Computed values

Q: What does r2SCAN+rVV10 give for V_O near the amorphous-Al<sub>2</sub>O<sub>3</sub>/SnO(001) interface (3-coordinate site (bonded to Al) in a-Al<sub>2</sub>O<sub>3</sub>, 1.5 Å away from interface 2, electron chemical potential at the SnO VBM, O<sub>2</sub> molecules as reservoir) (remark: one site in one model; a lower structure may be missing; not checked against measurements)?
A: The formation energy of the defect with charge q = +2 is 7.82 eV.